formula, case, functional, remark, log10 of the pre-exponential factor for the reaction from the adsorbed state in s⁻¹ at 400 °C, log10(k/s⁻¹) from the adsorbed state at 400 °C
a-SiO₂ with an OH site density of 4.1 sites/nm², "reaction [C6H4N3]* + MoO2Cl2 → Cl* + [C6H4N3]MoO2Cl at a full inhibitor layer of benzotriazole (bound by benzotriazole + OH* → C6H4N3* + H2O; 2.1 per nm²), 1.45 nm² supercell, gas pressure 10 Pa", transition-state theory on r2SCAN+rVV10, not checked against measurements; an unconfirmed saddle; one patch of a glass that a learned potential made; the slab has a lower form; with estimated vibrations, 13.2, 2.2